DFT results

- RuGa$_2$ [Fddd]: SevenNet-l3i5 (machine-learned potential) volume 14 Å3/atom
- Pb$_4$GaTaO$_8$ [Cmmm]: HSE06+BSE reflectance R at λ = 589 nm 24.68 %, index of refraction n for 589 nm light 2.974